crystal & symmetry & system & functional & remark & result \\
\hline
KNaLaNbO5 & #129 & Mo replacing Nb, substituted fraction x = 1/4 & DFT (r2SCAN) & - & cell length a 5.794 Å; length of lattice vector c 8.248 Å; average of the 5 shortest interatomic distances from the doping site 1.920 Å; ΔV_atom/V_atom -0.347 % \\
IrNi7GeSi7 & Pm & Mn substituting for Ni (site 3 of 7), 7.14% Mn & DFT (r2SCAN) & - & cell length a 5.208 Å; unit-cell parameter b 3.345 Å; length of lattice vector c 11.48 Å; average of the 10 shortest interatomic distances from the doping site 2.533 Å; ΔV_atom/V_atom 0.716 % \\
InGa3N3As & #8 & C replacing N (next to 3 Ga and 1 In), substituted fraction x = 1/12 & DFT (r2SCAN) & - & cell length a 12.83 Å; unit-cell parameter b 3.446 Å; length of lattice vector c 6.053 Å; average of the 4 shortest interatomic distances from the doping site 2.061 Å; ΔV_atom/V_atom -0.016 % \\
molybdenum mononitride & #159 & Cu replacing Mo (site 1 of 2), substituted fraction x = 1/16 & DFT (PBEsol) & - & cell length a 5.686 Å; length of lattice vector c 5.601 Å; average of the 6 shortest interatomic distances from the doping site 2.190 Å; ΔV_atom/V_atom -0.284 % \\
HgZn2SeTe2 & #156 & Cd replacing Zn (site 2 of 4), substituted fraction x = 1/12 & DFT (r2SCAN) & - & cell length a 4.348 Å; length of lattice vector c 21.33 Å; average of the 4 shortest interatomic distances from the doping site 2.801 Å; ΔV_atom/V_atom 1.263 % \\
cuprous tetrachloroaluminate & #82 & Ge replacing Al, substituted fraction x = 1/5 & DFT (PBEsol) & doubtful & cell length a 5.524 Å \\
La2ZnGe & #225 & Gd replacing La, substituted fraction x = 1/16 & DFT (PBEsol) & - & cell length a 7.353 Å; average of the 8 shortest interatomic distances from the doping site 3.123 Å; ΔV_atom/V_atom -0.731 % \\
chalcopyrite silver selenogallate & #122 & Hg replacing Ag, with 25% mercury & DFT (r2SCAN) & - & cell length a 6.108 Å; length of lattice vector c 11.02 Å; average of the 4 shortest interatomic distances from the doping site 2.782 Å; ΔV_atom/V_atom 3.338 % \\